r2SCAN+rVV10 predicts that Mg2Ge(111) [Fm-3m] with a PrMg(110) [Pm-3m] overlayer (remark: this method failed a lab check: work of separation) has a work of separation of 1.27 J/m².
r2SCAN meta-GGA predicts that the interface between a-Ga0.5Ta0.5O1.45N0.36 and GaN (remark: a learned potential made the glass) has a density of the insulating layer of 6.294 g cm⁻³ and an insulator ε_∞ of 4.034.
r2SCAN with HSE06 band edges predicts that a-Al2O3 with a crystalline CrW overlayer, interfacial oxygen 7 nm⁻² (remark: a learned potential made the glass; doubtful) has a Φ_Bp of 3.455 eV.
r2SCAN meta-GGA predicts that the interface between a-Hf0.8Zr0.2O1.71N0.19 and GaN (remark: a learned potential made the glass) has a density of the insulating layer of 8.223 g cm⁻³ and an insulator ε_∞ of 4.408.
r2SCAN+rVV10 gives P6/mmm YSi2(10-10) on F-43m GaP(110) a shortest nearest-neighbor distance across the interface of 2.31 Å and an interface dipole of -0.16 eV.
r2SCAN+rVV10 predicts that Li3TaO4(001) [C2/c] with a FeGa3(001) [P4_2/mnm] overlayer has a work of separation of 0.95 J/m², a shortest nearest-neighbor distance across the interface of 1.90 Å and an interface dipole of 0.62 eV.
r2SCAN+rVV10 gives NbN(100) [Fm-3m] with a LaZn(110) [Pm-3m] overlayer a work of separation of 1.99 J/m², a shortest nearest-neighbor distance across the interface of 2.19 Å and a Φ(film) − Φ(substrate) of -0.01 eV.
r2SCAN+rVV10 predicts that LiPd(10-11) [P-6m2] with a Nb5Se4(110) [I4/m] overlayer has a work of separation of 1.43 J/m², a shortest nearest-neighbor distance across the interface of 2.43 Å and a Φ(film) − Φ(substrate) of 0.15 eV.